Simulation summary

the alpha-elemental iron(110) surface (9.8 Å thin film) was studied in DFT (PBEsol), where its density of states N(E) averaged over approximately E_F ± 0.2 eV equals 1.144 states/eV per atom, its spin polarization near E_F equals 21.56 % and its max. atomic spin moment m_s equals 2.408 μ_B.
the rock-salt lanthanum monoselenide(110) surface (6.4 Å thin film) was studied in rev-vdW-DF2, where its density of states N(E) averaged over approximately E_F ± 0.2 eV equals 0.720 states/eV per atom.
the ruthenium metal(0001) surface (4.3 Å thin film) was studied in DFT (PBEsol), where its density of states N(E) averaged over approximately E_F ± 0.2 eV equals 1.310 states/eV per atom.
the fluorite-type cobalt disilicide(111) surface [Fm3̄m] (15.3 Å thin film) was studied in r2SCAN meta-GGA, where its density of states N(E) averaged over approximately E_F ± 0.2 eV equals 0.441 states/eV per atom.
Within r2SCAN meta-GGA, the L10 NiFe(110) surface (7.0 Å thin film) is found to have a density of states N(E) averaged over approximately E_F ± 0.2 eV of 0.911 states/eV per atom, a spin polarization near E_F of -69.41 % and a max. atomic spin moment m_s of 3.112 μ_B.
the TaNbAsP(010) surface [Imm2] (8.5 Å thin film) was studied in DFT (PBEsol), where its density of states N(E) averaged over approximately E_F ± 0.2 eV equals 0.714 states/eV per atom.
A (111) slab of Zr-Al compound Zr₃Al [Pm3̄m] (5.1 Å thin film) was studied in BLYP, where its density of states N(E) averaged over approximately E_F ± 0.2 eV equals 1.904 states/eV per atom.
Within DFT (PBEsol), the platinum ditelluride(112̄0) surface [P3̄m1] (8.1 Å thin film) is found to have a density of states N(E) averaged over approximately E_F ± 0.2 eV of 0.641 states/eV per atom.